Calculated properties

| Compound | Symmetry | Theory | Remark | Bulk-to-shear modulus ratio | vl [km s⁻¹] | Transverse acoustic velocity [km s⁻¹] | Average sound velocity [km s⁻¹] | TD [K] | Minimum lattice contribution to the thermal conductivity [W m-1 K-1] |
|---|---|---|---|---|---|---|---|---|---|
| Ag₂Sc₂SnS₆ (silver scandium tin sulfide) | C2/m | DFT (r2SCAN) | - | 2.33 | 3.64 | 1.90 | 2.13 | 228 | 0.54 |
| LaY2AlO | P4/mmm | DFT (r2SCAN) | metallic, and in good metals electrons carry most of the heat | 1.76 | 5.17 | 2.94 | 3.27 | 344 | 0.77 |
| Ba-Ca-Rh-In compound BaCaRhIn₂ | P4/mmm | DFT (r2SCAN) | metallic, and in good metals electrons carry most of the heat | 2.07 | 3.82 | 2.07 | 2.31 | 223 | 0.46 |
| Sc₂NiGe₂ (scandium nickel germanide) | C2/m | DFT (r2SCAN) | metallic, and in good metals electrons carry most of the heat | 1.73 | 5.94 | 3.40 | 3.77 | 437 | 1.1 |
| Ir-V-Ga compound Ir₂VGa | P4/mmm | DFT (r2SCAN) | metallic, and in good metals electrons carry most of the heat | 2.13 | 5.28 | 2.84 | 3.17 | 393 | 1.1 |
| Ti₃Ni₇As₄ (titanium nickel arsenide) | C2/m | DFT (r2SCAN) | metallic, and in good metals electrons carry most of the heat | 2.47 | 5.98 | 3.07 | 3.43 | 436 | 1.2 |
| LuPd₂Si (lutetium palladium silicide) | Pnma | DFT (r2SCAN) | metallic, and in good metals electrons carry most of the heat | 2.50 | 4.66 | 2.38 | 2.66 | 309 | 0.80 |
| InAsF₆ | R3̄ | DFT (r2SCAN) | - | 2.82 | 2.63 | 1.29 | 1.45 | 174 | 0.47 |
| C₁₇H₁₆N₂S | P1̄ | r²SCAN+rVV10 | - | 2.10 | 3.99 | 2.15 | 2.40 | 335 | 1.0 |
| Ca-Mg-Au-Ga compound CaMgAu₂Ga₂ | P3̄m1 | DFT (r2SCAN) | metallic, and in good metals electrons carry most of the heat | 2.23 | 3.75 | 1.99 | 2.22 | 244 | 0.58 |
| Al3AsSe3 | Cm | r²SCAN+rVV10 | - | 1.66 | 4.69 | 2.71 | 3.01 | 310 | 0.67 |
| Na5AgGe2S7 | C2/c | DFT (r2SCAN) | - | 2.07 | 4.10 | 2.22 | 2.48 | 262 | 0.60 |